We ran ωB97M-V/C-PCM//B3LYP-D4 on the aqueous cleavage of the Sb-O bond of Sb(OH)2-OSb(OH)2 (a cluster model of the native oxide of a III-V compound of Sb) by acid hydrolysis with H3O⁺ (3 additional explicit water molecules, 1 M etchant, associative mechanism) (remark: this method missed its lab check; probably too high, as the hydronium must stay beside the bond) and found that its G(reactant complex) − G(separated reactants) at 25 °C is 42.0 kJ/mol.
We ran PBE0-D3(BJ)/SMD//B3LYP-D4 on the aqueous wet-etch step in which two HF together break the Si-N bond of the SiCN model Si(CH3)3-NHSiH3 (with 3 extra water molecules treated explicitly, 1 mol L⁻¹ preassembled etchant, via an associative pathway) (remark: this method missed its lab check) and found that its G(reactant complex) − G(separated reactants) at 25 °C is 11.9 kJ/mol, its Gibbs energy of activation for TS1 measured from the separated reactants (Si-F formation and H transfer, 25 °C) is 40.3 kJ/mol, its free energy of the adduct intermediate relative to the isolated reactants at 25 °C is 24.3 kJ/mol and its G(product complex) − G(separated reactants) at 25 °C is -30.2 kJ/mol.
We ran ωB97M-V/SMD//B3LYP-D4 on aqueous-phase scission of the silicon–oxygen bond in Si(OSiH3)F2-OSiH3 (a molecular model for SiO2) by H3PO4 (6 additional explicit water molecules, 1 M etchant, associative mechanism) (remark: this method missed its lab check) and found that its G(reactant complex) − G(separated reactants) at 25 °C is 25.2 kJ/mol, its relative Gibbs free energy of TS1 (Si-O bond forming and 2 H transfers, 25 °C, separated reactants set to zero) is 48.3 kJ/mol, its ΔG(INT1, adduct) at 25 °C relative to separated reactants is 33.4 kJ/mol, its free energy at 25 °C of the second activated complex (3 hydrogen transfers) relative to the sum of the individual reactant free energies is 66.3 kJ/mol, its Gibbs free energy change from the separated reactants to the second intermediate, an adduct, at 25 °C is 60.7 kJ/mol and its TS3 free energy vs. free reactants (Si-O bond rupture, 25 °C) is 66.9 kJ/mol.
When Si-O bond breaking by HF2⁻(aq) in SiO2 modeled as a Si(OSiH3)F2-OSiH3 cluster (1 extra explicit H2O, etchant concentration 1 mol/L, stepwise via adduct) is calculated with DLPNO-CCSD(T)/CBS//B3LYP-D4 plus ωB97M-V/SMD solvation (remark: this method missed its lab check; with so few waters the separated reactants lie too high, so the etchant seems too reactive), the G(reactant complex) − G(separated reactants) at 25 °C is 21.8 kJ/mol, the Gibbs free energy change at 25 °C from the separated reactants to transition state 1 (Si-F bond-forming step) is 23.1 kJ/mol, the ΔG(INT1, adduct) at 25 °C relative to separated reactants is 3.1 kJ/mol, the ΔG_TS2 relative to the free reactants (Si-O bond forming, T = 25 °C) is 26.7 kJ/mol, the Gibbs free energy change from the separated reactants to the second intermediate, an adduct, at 25 °C is 30.9 kJ/mol and the free-energy change from the separated reactants to the third transition state at 25 °C (breaking of the Si-O bond and transfer of 2 H) is 48.6 kJ/mol.